Calculated properties

- strontium aluminum zirconium oxide SrAl<sub>2</sub>ZrO<sub>6</sub> [R32, #155]: SevenNet-0 (machine-learned potential) enthalpy of formation -3.02 eV atom⁻¹
- tantalum niobium oxide TaNbO<sub>5</sub> [Cm, #8]: DFT-PBE calculated band gap 2.30 eV